shorted MIM capacitor with a wurtzite Al0.67Sc0.33N(0001) dielectric and Pt(110) electrodes, 8 cation planes thick, ordered alloy with zigzag chains of the rarer cation, fcc Pt strained to fit the film, abrupt single-domain model, at the interface that the polarization points away from; r2SCAN+rVV10 (remark: not checked against measurements; the electrode is strained by up to 6.5%); areal density of contacts from the film's Sc to the electrode's Pt 10.9 per nm²; shortest length of contacts from the film's Sc to the electrode's Pt 2.73 Å; mean length of contacts from the film's Sc to the electrode's Pt 3.13 Å